Relaxed structures from a DFT study of a neutral Ga atom on Si's site in clean Si(001)-2×1, strained by +3.0% in its plane

They can include metastable forms and reference structures, such as a clean host or a free molecule. Learned potentials proposed many of the starting structures, and made any amorphous part.

A slab (GaH32Si223, net moment 1 μB), relaxed in r2SCAN+rVV10 with the first 64 atoms held:
256
Lattice="15.836 0 0 0 15.836 0 0 0 30" pbc="T T F"
H 1.154 1.98 6
H 2.805 1.98 6
H 5.113 1.98 6
H 6.764 1.98 6
H 9.072 1.98 6
H 10.723 1.98 6
H 13.031 1.98 6
H 14.682 1.98 6
H 1.154 5.939 6
H 2.805 5.939 6
H 5.113 5.939 6
H 6.764 5.939 6
H 9.072 5.939 6
H 10.723 5.939 6
H 13.031 5.939 6
H 14.682 5.939 6
H 1.154 9.898 6
H 2.805 9.898 6
H 5.113 9.898 6
H 6.764 9.898 6
H 9.072 9.898 6
H 10.723 9.898 6
H 13.031 9.898 6
H 14.682 9.898 6
H 1.154 13.857 6
H 2.805 13.857 6
H 5.113 13.857 6
H 6.764 13.857 6
H 9.072 13.857 6
H 10.723 13.857 6
H 13.031 13.857 6
H 14.682 13.857 6
Si 0 1.98 6.942
Si 3.959 1.98 6.942
Si 7.918 1.98 6.942
Si 11.877 1.98 6.942
Si 0 5.939 6.942
Si 3.959 5.939 6.942
Si 7.918 5.939 6.942
Si 11.877 5.939 6.942
Si 0 9.898 6.942
Si 3.959 9.898 6.942
Si 7.918 9.898 6.942
Si 11.877 9.898 6.942
Si 0 13.857 6.942
Si 3.959 13.857 6.942
Si 7.918 13.857 6.942
Si 11.877 13.857 6.942
Si 0 0 8.273
Si 3.959 0 8.273
Si 7.918 0 8.273
Si 11.877 0 8.273
Si 0 3.959 8.273
Si 3.959 3.959 8.273
Si 7.918 3.959 8.273
Si 11.877 3.959 8.273
Si 0 7.918 8.273
Si 3.959 7.918 8.273
Si 7.918 7.918 8.273
Si 11.877 7.918 8.273
Si 0 11.877 8.273
Si 3.959 11.877 8.273
Si 7.918 11.877 8.273
Si 11.877 11.877 8.273
Si 1.979 0 9.597
Si 5.939 0 9.604
Si 9.897 0 9.598
Si 13.856 0 9.604
Si 1.98 3.959 9.597
Si 5.939 3.959 9.604
Si 9.898 3.959 9.597
Si 13.856 3.959 9.604
Si 1.979 7.918 9.597
Si 5.939 7.918 9.604
Si 9.897 7.917 9.598
Si 13.856 7.918 9.604
Si 1.98 11.877 9.597
Si 5.939 11.877 9.604
Si 9.898 11.877 9.597
Si 13.856 11.877 9.604
Si 1.979 1.98 10.922
Si 5.939 1.98 10.935
Si 9.898 1.98 10.923
Si 13.856 1.98 10.935
Si 1.979 5.939 10.922
Si 5.939 5.939 10.935
Si 9.898 5.938 10.923
Si 13.856 5.939 10.935
Si 1.98 9.897 10.922
Si 5.939 9.897 10.935
Si 9.898 9.897 10.922
Si 13.856 9.897 10.935
Si 1.979 13.856 10.921
Si 5.939 13.856 10.935
Si 9.898 13.856 10.922
Si 13.856 13.856 10.935
Si 0.007 1.98 12.256
Si 3.952 1.98 12.256
Si 7.926 1.98 12.257
Si 11.87 1.98 12.257
Si 0.007 5.938 12.257
Si 3.951 5.939 12.257
Si 7.925 5.938 12.258
Si 11.87 5.939 12.258
Si 0.007 9.897 12.256
Si 3.952 9.897 12.256
Si 7.926 9.897 12.257
Si 11.869 9.897 12.257
Si 0.007 13.856 12.255
Si 3.951 13.857 12.255
Si 7.926 13.856 12.256
Si 11.868 13.857 12.257
Si 0.012 -0.001 13.582
Si 3.951 0.001 13.583
Si 7.932 0 13.584
Si 11.868 0.001 13.585
Si 0.008 3.959 13.586
Si 3.947 3.96 13.585
Si 7.926 3.959 13.587
Si 11.866 3.96 13.586
Si 0.012 7.917 13.585
Si 3.952 7.918 13.586
Si 7.932 7.918 13.585
Si 11.868 7.918 13.587
Si 0.007 11.876 13.584
Si 3.946 11.878 13.582
Si 7.927 11.876 13.585
Si 11.863 11.877 13.584
Si 1.981 0 14.933
Si 5.943 0.001 14.886
Si 9.9 0.002 14.939
Si 13.859 -0.002 14.887
Si 1.977 3.959 14.937
Si 5.933 3.96 14.892
Si 9.896 3.96 14.938
Si 13.855 3.959 14.893
Si 1.982 7.919 14.936
Si 5.943 7.918 14.889
Si 9.9 7.917 14.94
Si 13.859 7.917 14.89
Si 1.977 11.877 14.934
Si 5.935 11.878 14.887
Si 9.895 11.875 14.939
Si 13.851 11.876 14.887
Si 5.939 1.978 16.206
Si 13.858 1.976 16.207
Si 5.942 5.94 16.21
Si 13.855 5.94 16.212
Si 5.939 9.899 16.204
Si 13.854 9.898 16.206
Si 5.939 13.858 16.205
Si 13.854 13.855 16.205
Si 1.979 1.978 16.274
Si 9.898 1.983 16.278
Si 1.979 5.939 16.275
Si 9.899 5.937 16.279
Si 1.978 9.899 16.274
Si 9.898 9.896 16.281
Si 1.978 13.856 16.271
Si 9.897 13.857 16.275
Si 3.995 1.975 17.566
Si 7.881 1.988 17.57
Si 11.917 1.981 17.571
Si 15.801 1.974 17.569
Si 3.995 5.941 17.567
Si 7.885 5.935 17.574
Si 11.913 5.938 17.576
Si 15.801 5.94 17.571
Si 3.996 9.9 17.564
Si 7.878 9.896 17.571
Si 11.916 9.892 17.574
Si 15.796 9.901 17.566
Si 3.994 13.859 17.563
Si 7.881 13.86 17.568
Si 11.913 13.855 17.569
Si 15.798 13.854 17.564
Si 7.857 0.008 18.892
Si 11.91 0 18.896
Si 4.028 3.957 18.886
Si 7.895 3.961 18.911
Si 11.939 3.958 18.904
Si 15.806 3.955 18.892
Si 3.988 7.924 18.896
Si 7.862 7.914 18.898
Si 11.901 7.914 18.908
Si 15.772 7.925 18.896
Si 4.019 11.881 18.888
Si 7.885 11.88 18.895
Si 11.94 11.875 18.897
Si 15.798 11.879 18.895
Si 3.989 15.831 18.899
Si 15.775 15.826 18.896
Si 9.926 3.931 20.13
Si 2.007 3.954 20.098
Si 1.957 7.924 20.123
Si 9.872 7.944 20.128
Si 1.997 11.879 20.108
Si 9.916 11.894 20.118
Si 1.958 15.832 20.127
Si 9.879 15.822 20.117
Si 5.921 0.008 20.324
Si 5.955 3.955 20.333
Si 13.883 3.955 20.332
Si 5.919 7.91 20.322
Si 13.837 7.918 20.332
Si 5.953 11.889 20.322
Si 13.874 11.881 20.336
Si 13.837 15.829 20.327
Si 1.984 1.985 21.399
Si 9.89 1.961 21.39
Si 1.981 5.931 21.383
Si 1.962 9.917 21.411
Si 9.905 9.915 21.385
Si 1.964 13.838 21.415
Si 9.897 13.859 21.407
Ga 9.898 5.939 21.488
Si 5.927 1.978 21.708
Si 13.883 1.972 21.695
Si 5.863 5.935 21.707
Si 13.931 5.936 21.705
Si 5.939 9.897 21.672
Si 13.85 9.897 21.699
Si 5.965 13.868 21.695
Si 13.84 13.86 21.711
Si 0.131 1.89 22.911
Si 8.031 1.888 22.887
Si 11.783 1.986 22.874
Si 3.835 2.083 22.914
Si 3.797 5.827 22.912
Si 0.161 6.024 22.907
Si 0.097 9.81 22.905
Si 3.865 9.91 22.886
Si 8.02 9.884 22.873
Si 11.755 9.988 22.888
Si 11.749 13.755 22.92
Si 0.096 13.95 22.908
Si 3.873 13.851 22.885
Si 8.045 13.968 22.918
Si 11.923 5.895 22.978
Si 7.872 5.979 22.976
Si 2.935 0.033 23.606
Si 1.015 3.951 23.605
Si 2.928 7.891 23.602
Si 8.935 11.914 23.597
Si 10.846 15.803 23.603
Si 8.746 3.975 23.663
Si 11.044 7.897 23.662
Si 0.803 11.88 23.718
Si 11.077 3.959 23.969
Si 8.714 7.912 23.978
Si 3.145 11.882 23.972
Si 0.71 0 24.257
Si 8.621 0.019 24.286
Si 3.236 3.952 24.281
Si 0.707 7.923 24.254
Si 11.157 11.863 24.275

A slab (GaH32Si223, net moment 1 μB), relaxed in r2SCAN+rVV10 with the first 64 atoms held:
256
Lattice="15.836 0 0 0 15.836 0 0 0 30" pbc="T T F"
H 1.154 1.98 6
H 2.805 1.98 6
H 5.113 1.98 6
H 6.764 1.98 6
H 9.072 1.98 6
H 10.723 1.98 6
H 13.031 1.98 6
H 14.682 1.98 6
H 1.154 5.939 6
H 2.805 5.939 6
H 5.113 5.939 6
H 6.764 5.939 6
H 9.072 5.939 6
H 10.723 5.939 6
H 13.031 5.939 6
H 14.682 5.939 6
H 1.154 9.898 6
H 2.805 9.898 6
H 5.113 9.898 6
H 6.764 9.898 6
H 9.072 9.898 6
H 10.723 9.898 6
H 13.031 9.898 6
H 14.682 9.898 6
H 1.154 13.857 6
H 2.805 13.857 6
H 5.113 13.857 6
H 6.764 13.857 6
H 9.072 13.857 6
H 10.723 13.857 6
H 13.031 13.857 6
H 14.682 13.857 6
Si 0 1.98 6.942
Si 3.959 1.98 6.942
Si 7.918 1.98 6.942
Si 11.877 1.98 6.942
Si 0 5.939 6.942
Si 3.959 5.939 6.942
Si 7.918 5.939 6.942
Si 11.877 5.939 6.942
Si 0 9.898 6.942
Si 3.959 9.898 6.942
Si 7.918 9.898 6.942
Si 11.877 9.898 6.942
Si 0 13.857 6.942
Si 3.959 13.857 6.942
Si 7.918 13.857 6.942
Si 11.877 13.857 6.942
Si 0 0 8.273
Si 3.959 0 8.273
Si 7.918 0 8.273
Si 11.877 0 8.273
Si 0 3.959 8.273
Si 3.959 3.959 8.273
Si 7.918 3.959 8.273
Si 11.877 3.959 8.273
Si 0 7.918 8.273
Si 3.959 7.918 8.273
Si 7.918 7.918 8.273
Si 11.877 7.918 8.273
Si 0 11.877 8.273
Si 3.959 11.877 8.273
Si 7.918 11.877 8.273
Si 11.877 11.877 8.273
Si 1.979 -0.001 9.599
Si 5.939 0 9.605
Si 9.897 0 9.598
Si 13.856 0 9.605
Si 1.98 3.96 9.597
Si 5.939 3.96 9.605
Si 9.898 3.959 9.597
Si 13.856 3.96 9.605
Si 1.979 7.918 9.597
Si 5.939 7.919 9.604
Si 9.897 7.918 9.597
Si 13.856 7.919 9.604
Si 1.98 11.876 9.596
Si 5.939 11.877 9.604
Si 9.898 11.877 9.596
Si 13.856 11.877 9.604
Si 1.979 1.98 10.922
Si 5.939 1.98 10.935
Si 9.897 1.98 10.922
Si 13.856 1.98 10.935
Si 1.979 5.94 10.922
Si 5.939 5.94 10.935
Si 9.898 5.939 10.922
Si 13.856 5.94 10.935
Si 1.98 9.897 10.921
Si 5.939 9.898 10.934
Si 9.898 9.898 10.921
Si 13.856 9.898 10.935
Si 1.98 13.852 10.922
Si 5.939 13.856 10.936
Si 9.897 13.855 10.922
Si 13.855 13.856 10.936
Si 0.007 1.98 12.256
Si 3.951 1.981 12.256
Si 7.926 1.98 12.257
Si 11.869 1.98 12.257
Si 0.007 5.941 12.256
Si 3.951 5.942 12.256
Si 7.926 5.94 12.257
Si 11.869 5.941 12.257
Si 0.007 9.898 12.255
Si 3.952 9.898 12.255
Si 7.927 9.898 12.256
Si 11.868 9.898 12.257
Si 0.007 13.852 12.256
Si 3.952 13.853 12.257
Si 7.927 13.854 12.258
Si 11.868 13.855 12.258
Si 11.867 -0.001 13.584
Si 0.008 3.962 13.584
Si 3.947 3.963 13.583
Si 7.927 3.961 13.585
Si 11.864 3.961 13.584
Si 0.012 7.921 13.584
Si 3.952 7.922 13.586
Si 7.933 7.92 13.586
Si 11.867 7.92 13.587
Si 0.005 11.873 13.587
Si 3.95 11.873 13.588
Si 7.928 11.874 13.589
Si 11.861 11.875 13.588
Si 0.015 15.833 13.58
Si 3.948 15.834 13.58
Si 7.932 15.834 13.583
Si 1.982 0.003 14.936
Si 9.9 0 14.939
Si 1.977 3.966 14.935
Si 5.936 3.963 14.886
Si 9.895 3.961 14.938
Si 13.853 3.961 14.888
Si 1.982 7.926 14.936
Si 5.944 7.921 14.889
Si 9.9 7.92 14.942
Si 13.859 7.92 14.889
Si 1.977 11.88 14.935
Si 5.94 11.869 14.896
Si 9.894 11.872 14.945
Si 13.848 11.869 14.893
Si 5.938 15.831 14.879
Si 13.863 15.829 14.88
Si 5.934 1.974 16.189
Si 13.863 1.972 16.191
Si 5.943 5.945 16.205
Si 13.855 5.943 16.206
Si 5.949 9.89 16.223
Si 13.847 9.891 16.219
Si 5.935 13.854 16.203
Si 13.856 13.852 16.203
Si 1.981 1.987 16.273
Si 9.896 1.981 16.276
Si 1.981 5.947 16.272
Si 9.898 5.94 16.279
Si 1.979 9.905 16.276
Si 9.898 9.893 16.293
Si 1.978 13.859 16.273
Si 9.896 13.855 16.278
Si 4.001 1.988 17.56
Si 7.867 1.977 17.553
Si 11.926 1.969 17.553
Si 15.798 1.985 17.562
Si 7.882 5.938 17.573
Si 11.915 5.94 17.573
Si 4 5.952 17.561
Si 15.8 5.952 17.565
Si 3.997 9.909 17.57
Si 7.891 9.881 17.603
Si 11.907 9.885 17.598
Si 15.796 9.911 17.569
Si 11.916 13.847 17.568
Si 3.993 13.864 17.566
Si 7.874 13.852 17.566
Si 15.797 13.858 17.564
Si 3.99 0.011 18.889
Si 7.845 0.001 18.883
Si 15.774 0.004 18.885
Si 11.955 3.947 18.871
Si 4.038 3.974 18.883
Si 7.875 3.951 18.878
Si 15.808 3.971 18.887
Si 3.993 7.931 18.892
Si 7.877 7.889 18.944
Si 11.899 7.895 18.938
Si 15.776 7.934 18.892
Si 4.017 11.889 18.899
Si 7.881 11.879 18.907
Si 11.939 11.875 18.911
Si 15.796 11.887 18.903
Si 11.913 15.829 18.886
Si 9.924 3.873 20.038
Si 1.957 0.018 20.108
Si 2.014 3.967 20.089
Si 1.961 7.926 20.111
Si 1.993 11.888 20.117
Si 9.91 11.872 20.125
Si 9.873 15.781 20.092
Si 9.889 7.886 20.211
Si 5.913 0.019 20.325
Si 13.84 0.003 20.317
Si 5.96 3.981 20.34
Si 13.88 3.976 20.325
Si 5.91 7.929 20.34
Si 13.848 7.944 20.336
Si 5.951 11.897 20.34
Si 13.874 11.892 20.353
Si 9.871 1.931 21.317
Si 1.987 1.998 21.387
Si 1.988 5.941 21.377
Si 1.957 9.911 21.406
Si 9.9 9.905 21.422
Si 9.887 13.841 21.42
Si 1.957 13.869 21.401
Ga 9.89 5.742 21.508
Si 5.923 2 21.7
Si 13.891 1.99 21.672
Si 5.867 5.964 21.73
Si 13.943 5.965 21.699
Si 5.95 9.914 21.705
Si 13.845 9.911 21.728
Si 5.953 13.885 21.704
Si 13.844 13.885 21.719
Si 8.046 1.956 22.84
Si 11.771 2.024 22.803
Si 0.133 1.911 22.905
Si 3.832 2.111 22.918
Si 3.793 5.833 22.925
Si 0.171 6.039 22.91
Si 0.111 9.814 22.914
Si 3.849 9.927 22.885
Si 8.039 9.882 22.919
Si 11.75 10.055 22.933
Si 11.747 13.809 22.921
Si 3.849 13.863 22.878
Si 0.11 13.975 22.908
Si 8.032 14.006 22.93
Si 7.875 6.138 23.012
Si 11.982 6.064 23.05
Si 10.815 0.027 23.584
Si 2.923 0.064 23.603
Si 1.029 3.966 23.61
Si 10.956 4.105 23.579
Si 2.916 7.894 23.612
Si 10.85 8.006 23.601
Si 8.914 11.948 23.613
Si 8.638 4.081 23.69
Si 0.809 11.895 23.738
Si 3.096 11.897 23.935
Si 0.705 0.027 24.252
Si 8.597 0.09 24.272
Si 3.247 3.965 24.316
Si 0.703 7.927 24.264
Si 8.614 7.995 24.269
Si 11.144 11.935 24.299

A slab (GaH32Si223, net moment 3 μB), relaxed in r2SCAN+rVV10 with the first 64 atoms held:
256
Lattice="15.836 0 0 0 15.836 0 0 0 30" pbc="T T F"
H 1.154 1.98 6
H 2.805 1.98 6
H 5.113 1.98 6
H 6.764 1.98 6
H 9.072 1.98 6
H 10.723 1.98 6
H 13.031 1.98 6
H 14.682 1.98 6
H 1.154 5.939 6
H 2.805 5.939 6
H 5.113 5.939 6
H 6.764 5.939 6
H 9.072 5.939 6
H 10.723 5.939 6
H 13.031 5.939 6
H 14.682 5.939 6
H 1.154 9.898 6
H 2.805 9.898 6
H 5.113 9.898 6
H 6.764 9.898 6
H 9.072 9.898 6
H 10.723 9.898 6
H 13.031 9.898 6
H 14.682 9.898 6
H 1.154 13.857 6
H 2.805 13.857 6
H 5.113 13.857 6
H 6.764 13.857 6
H 9.072 13.857 6
H 10.723 13.857 6
H 13.031 13.857 6
H 14.682 13.857 6
Si 0 1.98 6.942
Si 3.959 1.98 6.942
Si 7.918 1.98 6.942
Si 11.877 1.98 6.942
Si 0 5.939 6.942
Si 3.959 5.939 6.942
Si 7.918 5.939 6.942
Si 11.877 5.939 6.942
Si 0 9.898 6.942
Si 3.959 9.898 6.942
Si 7.918 9.898 6.942
Si 11.877 9.898 6.942
Si 0 13.857 6.942
Si 3.959 13.857 6.942
Si 7.918 13.857 6.942
Si 11.877 13.857 6.942
Si 0 0 8.273
Si 3.959 0 8.273
Si 7.918 0 8.273
Si 11.877 0 8.273
Si 0 3.959 8.273
Si 3.959 3.959 8.273
Si 7.918 3.959 8.273
Si 11.877 3.959 8.273
Si 0 7.918 8.273
Si 3.959 7.918 8.273
Si 7.918 7.918 8.273
Si 11.877 7.918 8.273
Si 0 11.877 8.273
Si 3.959 11.877 8.273
Si 7.918 11.877 8.273
Si 11.877 11.877 8.273
Si 1.98 0 9.598
Si 5.939 0 9.604
Si 9.897 0 9.597
Si 13.857 0 9.601
Si 1.979 3.959 9.598
Si 5.938 3.959 9.605
Si 9.897 3.959 9.598
Si 13.856 3.959 9.604
Si 1.98 7.918 9.598
Si 5.939 7.918 9.605
Si 9.898 7.918 9.597
Si 13.857 7.918 9.604
Si 1.979 11.877 9.598
Si 5.938 11.877 9.605
Si 9.897 11.877 9.598
Si 13.856 11.877 9.604
Si 1.98 1.979 10.923
Si 5.938 1.979 10.935
Si 9.897 1.979 10.923
Si 13.857 1.977 10.931
Si 1.98 5.938 10.924
Si 5.939 5.939 10.936
Si 9.897 5.938 10.923
Si 13.856 5.939 10.934
Si 1.98 9.898 10.924
Si 5.939 9.897 10.936
Si 9.897 9.898 10.923
Si 13.856 9.898 10.934
Si 1.98 13.857 10.923
Si 5.938 13.857 10.935
Si 9.897 13.857 10.923
Si 13.857 13.859 10.931
Si 0.005 1.977 12.254
Si 3.953 1.98 12.258
Si 7.924 1.979 12.258
Si 11.872 1.977 12.253
Si 0.006 5.938 12.257
Si 3.952 5.939 12.259
Si 7.926 5.939 12.258
Si 11.869 5.938 12.256
Si 0.006 9.897 12.257
Si 3.952 9.897 12.259
Si 7.926 9.896 12.258
Si 11.869 9.898 12.256
Si 0.005 13.858 12.254
Si 3.953 13.856 12.258
Si 7.925 13.856 12.258
Si 11.872 13.859 12.253
Si 0.009 0 13.586
Si 3.947 0 13.586
Si 7.924 0 13.587
Si 11.866 0 13.585
Si 0.009 3.955 13.581
Si 3.953 3.959 13.587
Si 7.93 3.959 13.585
Si 11.871 3.955 13.58
Si 0.008 7.918 13.586
Si 3.947 7.918 13.588
Si 7.925 7.918 13.588
Si 11.863 7.918 13.584
Si 0.009 11.88 13.581
Si 3.953 11.877 13.587
Si 7.93 11.876 13.585
Si 11.871 11.881 13.58
Si 1.978 0 14.94
Si 5.933 0 14.895
Si 9.894 0 14.936
Si 13.855 0 14.891
Si 1.978 3.956 14.929
Si 5.944 3.964 14.894
Si 9.905 3.955 14.93
Si 13.857 3.96 14.889
Si 1.976 7.918 14.939
Si 5.935 7.918 14.895
Si 9.895 7.918 14.938
Si 13.852 7.918 14.888
Si 1.978 11.879 14.929
Si 5.944 11.871 14.895
Si 9.905 11.881 14.93
Si 13.857 11.877 14.889
Si 5.938 1.983 16.211
Si 13.858 1.981 16.209
Si 5.938 5.941 16.218
Si 13.855 5.94 16.208
Si 5.938 9.894 16.218
Si 13.855 9.896 16.208
Si 5.938 13.853 16.21
Si 13.858 13.856 16.209
Si 1.982 1.983 16.274
Si 9.896 1.979 16.274
Si 1.978 5.929 16.268
Si 9.899 5.93 16.268
Si 1.977 9.907 16.268
Si 9.899 9.906 16.268
Si 1.982 13.854 16.274
Si 9.896 13.857 16.274
Si 3.996 1.988 17.575
Si 7.882 1.981 17.573
Si 11.911 1.979 17.568
Si 15.804 1.985 17.569
Si 3.982 5.947 17.567
Si 7.895 5.948 17.566
Si 11.911 5.942 17.569
Si 15.799 5.941 17.566
Si 3.982 9.888 17.567
Si 7.896 9.888 17.566
Si 11.911 9.895 17.569
Si 15.799 9.895 17.566
Si 3.996 13.847 17.574
Si 7.881 13.855 17.573
Si 11.911 13.857 17.568
Si 15.804 13.852 17.569
Si 4.024 0 18.888
Si 7.88 0 18.905
Si 11.941 0 18.9
Si 15.813 0 18.886
Si 3.992 3.971 18.905
Si 7.847 3.964 18.894
Si 11.91 3.959 18.894
Si 15.777 3.967 18.899
Si 4.004 7.917 18.888
Si 7.902 7.918 18.895
Si 11.948 7.918 18.91
Si 15.803 7.918 18.898
Si 3.992 11.864 18.905
Si 7.847 11.872 18.894
Si 11.91 11.877 18.894
Si 15.776 11.869 18.899
Si 2.007 0 20.106
Si 9.916 0 20.128
Si 1.959 3.966 20.131
Si 9.873 3.962 20.106
Si 1.997 7.917 20.103
Si 9.92 7.918 20.113
Si 1.959 11.87 20.131
Si 9.873 11.874 20.106
Si 5.949 0 20.339
Si 13.89 0 20.319
Si 5.92 3.946 20.349
Si 13.835 3.955 20.33
Ga 5.957 7.918 20.341
Si 13.885 7.918 20.326
Si 5.92 11.89 20.348
Si 13.835 11.882 20.33
Si 1.979 1.975 21.399
Si 9.908 1.996 21.409
Si 9.894 5.93 21.414
Si 1.973 5.96 21.422
Si 1.973 9.875 21.421
Si 9.894 9.906 21.413
Si 9.907 13.84 21.41
Si 1.979 13.861 21.399
Si 5.898 1.97 21.709
Si 13.889 1.969 21.696
Si 5.931 5.906 21.713
Si 13.872 5.939 21.696
Si 5.931 9.93 21.713
Si 13.873 9.898 21.696
Si 5.899 13.866 21.709
Si 13.889 13.867 21.696
Si 3.811 1.873 22.932
Si 11.8 1.886 22.89
Si 8.006 2.017 22.894
Si 0.13 2.061 22.914
Si 0.107 5.834 22.916
Si 3.867 5.919 22.921
Si 7.999 5.876 22.914
Si 11.786 6.021 22.895
Si 11.785 9.814 22.894
Si 3.866 9.918 22.921
Si 0.108 10.002 22.916
Si 7.999 9.961 22.914
Si 0.13 13.774 22.914
Si 8.006 13.82 22.894
Si 11.8 13.95 22.891
Si 3.811 13.963 22.933
Si 1.008 0 23.616
Si 8.957 0 23.598
Si 2.905 3.919 23.648
Si 8.928 7.918 23.595
Si 2.904 11.918 23.647
Si 11.036 3.948 23.657
Si 0.802 7.918 23.7
Si 11.038 11.888 23.658
Si 8.763 3.946 24.015
Si 3.133 7.918 23.953
Si 8.764 11.891 24.014
Si 11.181 0 24.203
Si 11.155 7.918 24.183
Si 3.228 0 24.304
Si 0.674 3.944 24.289
Si 0.674 11.891 24.29
